Calculated properties

Formula  Space group  System  Functional  Remark  Result
K5H4F  Immm  -  HSE06  -  calculated minimum vertical band gap 4.816 eV
ScGeTe3  P21/m  -  HSE06  doubtful: it includes the strain energy of another functional's geometry  formation energy from the elements -0.69 eV/atom
FeCo2Ni2 (0001) surface  R-3m  slab thickness = 10.1 Å  r2SCAN  -  electron work function 5.14 eV
Rb2CuTaS4  Fddd  neutral missing sulfur atom, 32-atom host supercell, chemical potentials taken from the elemental phases  r²SCAN+D3(BJ)-ATM  doubtful: it includes the strain energy of another functional's geometry  formation energy 3.95 eV
PtPdNi6  P4/mmm  -  optPBE-vdW  -  density of states N(E) averaged over approximately E_F ± 0.4 eV 1.524 states/eV per atom; spin polarization near the Fermi level -54.34 %; highest spin moment of any atom 0.699 Bohr magnetons
Mg3Gd2Ni2  Cmmm  -  PET-OMat-S (machine-learned potential)  -  formation energy from the elements -0.26 eV/atom
HfRhCoGa  F-43m  -  PBEsol  -  density of states N(E) averaged over approximately E_F ± 0.4 eV 0.711 states/eV per atom; spin polarization near the Fermi level 1.71 %; highest spin moment of any atom 0.091 Bohr magnetons
ordered Na0.5Li0.5BeP  P-3m1  -  PBEsol  -  calculated widest gap in the density of states around E_F 1.458 eV; calculated energy separation between the highest filled and lowest empty states 1.458 eV
Ta2W2MoS10  -  neutral antisite tantalum on the tungsten sublattice (site 1 of 2) in a sheet, 30-atom simulation cell  r2SCAN  -  calculated widest gap in the density of states around E_F 1.229 eV; calculated energy separation between the highest filled and lowest empty states 0.000 eV
LaY4Al2  R-3m  -  LDA  doubtful: it includes the strain energy of another functional's geometry  formation energy from the elements -0.21 eV/atom
ordered GaP0.8As0.2 (1 0 0) surface  I-4m2  slab thickness = 7.8 Å  HSE06  -  specific surface energy 0.80 J/m2
Co5Ni (10-10) surface  P-62m  slab thickness = 14.8 Å  LDA  -  magnetization M 1.47 Bohr magnetons per atom
RhSbS3  P21/m  sheet, 2 layers  HISS  -  calculated minimum vertical band gap 1.478 eV
Y6FeSn2  P-62m  -  PBEsol  -  length of lattice vector a 8.033 angstrom; c-axis lattice parameter 4.232 angstrom; mass per unit volume 5.804 g cm⁻³; mean distance to the closest neighbouring atom 3.039 angstrom; smallest interatomic separation 2.846 angstrom
Zr2Zn3  Fdd2  -  r²SCAN+rVV10  -  density of states N(E) averaged over approximately E_F ± 0.2 eV 0.865 states/eV per atom
Y2ZrPd9  P4/mmm  neutral Y interstitial, 24-atom cell, from the pure elements  PET-OMAD-S (machine-learned potential)  -  formation energy 7.67 eV